First-principles data

1. the reaction Ru(tmm)(CO)* → Ru(CO)* + tmm* on Ru(10-15), tmm: trimethylenemethane: optB88-vdW//rev-vdW-DF2 (remark: this method puts whole depositions too far uphill) reaction energy (each species adsorbed separately) 0.04 eV